Formula, Symmetry, System, Method, Remark, Energy of the first plasmon for the polarisation of highest conductivity or averaged over polarisations [eV]
rhombohedral Na2Zn17, R-3m, "wavelength: 633, thickness: 10", "PBEsol, for the best-conducting or the mean polarisation", -, 11.27
monoclinic ordered MgHf0.5Zr1.5N3, C2/m, -, "r2SCAN, for the best-conducting or the mean polarisation", -, 1.90
orthorhombic CaMoO3, Pnma, -, "r2SCAN, for the best-conducting or the mean polarisation", -, 2.31
orthorhombic Pt3S2, Cmmm, -, "r2SCAN+rVV10, for the best-conducting or the mean polarisation", above a zero of ε1 at 3.05 eV that is too damped to count, 18.41
orthorhombic CaVO3, Pnma, -, "r2SCAN, for the best-conducting or the mean polarisation", -, 1.28
FeCo2Si6, I4/mmm, -, "r2SCAN, for the best-conducting or the mean polarisation", above a zero of ε1 at 2.14 eV that is too damped to count, 20.94
monoclinic Ta3SeS8, P21/m, -, "r2SCAN, for the best-conducting or the mean polarisation", -, 2.90
orthorhombic Ca2YSi5, Amm2, -, "r2SCAN+rVV10, for the best-conducting or the mean polarisation", above a zero of ε1 at 0.82 eV that is too damped to count, 15.35
trigonal ErSiS, P3m1, -, "r2SCAN, for the best-conducting or the mean polarisation", above a zero of ε1 at 2.07 eV that is too damped to count, 18.50
trigonal Mg2AlTi9N12, P-3m1, -, "r2SCAN, for the best-conducting or the mean polarisation", -, 2.05
rhombohedral NaMgPdAgSb2, R3m, -, "r2SCAN+rVV10, for the best-conducting or the mean polarisation", -, 2.22
orthorhombic YGe2, Cmcm, -, "r2SCAN, for the best-conducting or the mean polarisation", above a zero of ε1 at 2.91 eV that is too damped to count, 15.57
trigonal Hf2Zr3N4, P-3m1, -, "r2SCAN, for the best-conducting or the mean polarisation", above a zero of ε1 at 3.23 eV that is too damped to count, 16.28
monoclinic LaCI, C2/m, -, "r2SCAN, for the best-conducting or the mean polarisation", -, 2.05
orthorhombic BaAg9, Cmmm, -, "r2SCAN, for the best-conducting or the mean polarisation", above a zero of ε1 at 3.50 eV that is too damped to count, 7.28
hexagonal TaCrGe, P-62m, -, "r2SCAN, for the best-conducting or the mean polarisation", above a zero of ε1 at 0.44 eV that is too damped to count, 20.67